DFT (PBEsol) run on full-Heusler GaFe2V (remark: doubtful: the average over energy may be far from the value at the Fermi level itself, and can even change the other way) finished: density of states within about 0.2 eV of the Fermi energy = 0.152 states/eV per atom